DFT results

hybrid DFT (HSE06) predicts that HgZnSSe in R3m, #160 has a computed band gap E_g of 0.68 eV. PBEsol+SOC predicts that V₂Fe in Fddd, #70 has a density of states N(E) averaged over approximately E_F ± 0.2 eV of 0.899 states/eV per atom. MACE-MPA-0 (machine-learned potential) gives BaMg₅P₄ in P-3m1, #164 (+2.25% strain along the [1-100] axis, no transverse cell relaxation) a strain energy E_s of 3.092 meV per atom and a uniaxial stress σ (positive in tension) of 1.923 GPa. DFT (r2SCAN) gives tetragonal strontium carbide (-1.2% isotropic strain within the (110) plane) a strain energy E_s of 2.870 meV per atom and an average in-plane stress (σ_xx + σ_yy)/2 (tensile > 0) of -1.989 GPa. AM05 predicts that ZrPb3O8 in C222 (remark: doubtful: it includes the strain energy of another functional's geometry) has an energy relative to the composition-weighted average of PbO₂ and ZrO₂ in their I41/amd forms of 17.44 meV per atom. DFT (r2SCAN) gives Fr₂CsRbPt₂H₄ in Amm2, #38 a maximum phonon frequency at Γ (simulation cell) of 1993 cm-1 and an energy relative to the composition-weighted average of Fr₃CsPt₂H₄ and CsRb₃Pt₂H₄ in their Amm2 forms of 5.188 meV per atom. DFT (PBEsol) predicts that Ba₄N₂BrI in R-3m, #166 (remark: without LO-TO splitting) has a highest Γ-point phonon frequency of 392 cm-1. rMS-RPBEl gives Mg₂CdZnO₄ in P-4m2, #115 a computed band gap E_g of 1.55 eV. DFT (r2SCAN) gives Na2Li2SnO4 in C2/m (-1.5% uniaxial strain along [100]) a strain energy E_s of 0.939 meV per atom and a uniaxial stress σ (positive in tension) of -1.674 GPa. DFT (LDA) predicts that Ti₂GaC in R3m, #160 has an atomic volume of 13.0 Å^3/atom. DFT (PBEsol) gives Ti3NbMoAl in I4/mmm (remark: without LO-TO splitting) a highest Γ-point phonon frequency of 319 cm-1. hybrid DFT (HSE06) gives Zr₂V₃Ir in R-3m, #166 (remark: doubtful: it includes the strain energy of another functional's geometry) an enthalpy of formation of -0.52 eV/atom. DFT (r2SCAN) gives MgCu₂Se₂ in P-3m1, #164 a frequency of the lowest Γ-point optical mode (negative values denote imaginary frequencies) of 74.03 cm-1. GW (G0W0 from r2SCAN) predicts that LaSc2In2N5 in C2/m has a computed direct gap E_g,dir of 2.322 eV. MACE-MPA-0 (machine-learned potential) gives InAl2As2Sb in Pm a Debye temperature from elastic wave velocities of 258.2 K. DFT (PBEsol) predicts that Ti2IrSi2 in P4/mbm has a density of states N(E) averaged over approximately E_F ± 0.2 eV of 0.519 states/eV per atom, a G_H of 125.0 GPa, an aggregate Young's modulus Y (VRH) of 308.9 GPa, an elastic stiffness coefficient c11 of 393.1 GPa, an elastic stiffness coefficient c12 of 152.5 GPa and an elastic stiffness coefficient c13 of 108.9 GPa.